formula	space group	functional	result
Rb2AgRuBr6	C2/m	HSE06	computed least direct gap 1.83 eV
C5H9LiO2	P2_1/c, #14	r2SCAN+rVV10	gap slope with pressure 29.5 meV/GPa; computed gap slope with log volume -0.37 eV; computed least direct gap slope with log volume -0.37 eV; hydrostatic bulk modulus 12.6 GPa
MnNi6As	P4/mmm, #123	r2SCAN	interband ε2 (3 eV) 15; interband ε2 (5 eV) 7.3
CaLa2Cr2Ti2O12	C2	r2SCAN+U	energy above hull 97 meV/atom; density 5.30 g/cm³
TaAu4Zn5	P4/mmm	r2SCAN	resistivity times mean free path along worst axis 14.2 ×10⁻¹⁶ Ω m²
Rb3Tl2O4	C2/c, #15	r2SCAN	electrons per atom (filled shells, O 2p) 5.0; band centre from the Fermi level (filled shells, O 2p) -3.13 eV
Na2FeCl2F4	C2/m, #12	r2SCAN+U	electron density of states mass 20 m_e; effective density of conduction states at 300 K 2.3e+21 per cm³; distance to the next conduction band of its spin 1.40 eV; hole mass 8.2 m_e; hole density of states mass 12 m_e; effective density of valence states at 300 K 1e+21 per cm³
C9H14N2O2S	P-1	r2SCAN+rVV10	mean Bader basin volume (C) 8.2 Å³; mean Bader basin volume (H) 5.8 Å³; mean Bader basin volume (O) 14.7 Å³; mean Bader basin volume (N) 12.9 Å³; mean Bader basin volume (S) 33.1 Å³